DFT results

compound  functional  remark  E_seg relative to the same defect in bulk RhAl (negative = bound) [eV]
diffusion of the interstitial O along the Σ3 (112)[1-10] symmetric tilt grain boundary in CsCl-type RhAl  PBEsol  not checked against measurements  -1.69